{"compound": "tetragonal ZrTi3Au4", "space_group": "P4mm, tetragonal", "method": "PBEsol", "remark": "without LO-TO splitting", "highest Γ-point phonon frequency [cm⁻¹]": 273}